Simulation summary

Formula; Space group; Case; Theory; Remark; Electron affinity (EA) [eV]
aluminum niobate (AlNbO₄); No. 13; (0 0 1) surface plane, d_slab = 4.9 Å; HSE03; -; 3.82
CdSe₃Zn₂ (0 1 0) surface; No. 9; d_slab = 6.1 Å; PBEsol; -; 3.86
ordered AlP₀.₅As₀.₅ (1 0 0) surface; No. 31; d_slab = 7.9 Å; LDA; -; 4.08
AsSe₂; No. 12; two-dimensional crystal, 1 layer thick; r2SCAN+D3(BJ); -; 4.09
InLi₂SbSe₄ (1 0 0) surface; No. 119; d_slab = 8.4 Å; LDA; -; 4.67
In3Al2Sb5; R3m; (11-20) surface, 9.0 Å film; WC; -; 3.78
CuK₂Se₄V (1 0 0) surface; No. 70; d_slab = 5.5 Å; PBEsol; -; 3.69
AsS₂; No. 5; two-dimensional crystal, 1 layer thick; optB86b-vdW; -; 3.57
In2GaAlSe6; C2/c; (001) surface, 7.9 Å film; r2SCAN; -; 4.24
As₂BaCaZn (1 1 0) surface; No. 36; d_slab = 4.2 Å; TM; -; 1.95
Cs₂F₆GaRb (1 1 0) surface; No. 225; d_slab = 6.5 Å; r2SCAN+rVV10+SOC; -; 1.11
BaMgSnAs2; Cmc21; (100) surface, 9.1 Å film; WC; -; 2.41
Hg₂MgS₃ (0 1 0) surface; No. 44; d_slab = 12.3 Å; HSE06; -; 4.60
NiO₈Pt₃; -; neutral oxygen-site vacancy (V_{O}) (next to 1 Ni and 2 Pt) in a sheet, simulation box of 36 atoms; BEEF-vdW; -; 6.90
BeMgSe₂ (0 1 0) surface; No. 8; d_slab = 5.8 Å; PBEsol; -; 3.62
FrO₂Y (11-20) surface; No. 194; d_slab = 8.9 Å; HSE06; -; 0.86
C₂CsPtRb (11-20) surface; No. 156; d_slab = 11.0 Å; r2SCAN; -; 0.79
vanadium(III) sulfide (V₂S₃); No. 167; (10-11) surface plane, d_slab = 4.6 Å; r2SCAN; doubtful; 4.99
AsNpS (1 0 0) surface; No. 129; d_slab = 3.8 Å; HSE06; doubtful; 4.75
CoSeBr; C2/m; sheet, 3 layers; HSE06; -; 4.36
Mg₂N₂Zn (1 1 0) surface; No. 139; d_slab = 8.8 Å; rev-vdW-DF2; -; 3.67
Al₄As₃GaP₂ (11-20) surface; No. 160; d_slab = 4.0 Å; r2SCAN; -; 3.63
As₃Ga₂In (1 0 0) surface; No. 5; d_slab = 6.1 Å; SG4; -; 4.43
Cs₃FH₂ (1 0 0) surface; No. 139; d_slab = 8.7 Å; PBEsol; -; 0.85